First-principles data

formula & functional & remark & result \\
\hline
amorphous Si67B26Al7 oxide & r2SCAN with HSE06's shift & a learned potential made the glass & theoretical Tauc-plot optical bandgap 7.607 eV; n(633 nm) 1.476 \\
amorphous Si₀.₃₈Al₀.₃₇P₀.₂₅O₁.₉₄ & r2SCAN with HSE06's shift & a learned potential made the glass & theoretical Tauc-plot optical bandgap 7.147 eV; n(633 nm) 1.500 \\
amorphous silicon calcium aluminum oxynitride (Ca/(Si+Ca+Al) = 0.22, Al/(Si+Ca+Al) = 0.09, N/(N+O) = 0.62) & r2SCAN with HSE06's shift & a learned potential made the glass & theoretical Tauc-plot optical bandgap 4.634 eV; n(633 nm) 1.869 \\
amorphous Sb39Ge23Te23Se15 & r2SCAN with HSE06's shift & a learned potential made the glass; this method failed a lab check: Tauc gap, between like materials & theoretical Tauc-plot optical bandgap 0.483 eV \\